Computed values

InLuGa2O6 [R3, rhombohedral] | r2SCAN (remark: doubtful: it includes the strain energy of another functional's geometry) | mixing energy relative to GaLuO3 and GaInO3 in the R3 structure 4.497 meV per atom
In3LuGa4O12 [R3, rhombohedral] | PBEsol (remark: doubtful: the cell and its end members may not have kept one structure) | mixing energy relative to GaLuO3 and GaInO3 in the R3 structure 2.752 meV per atom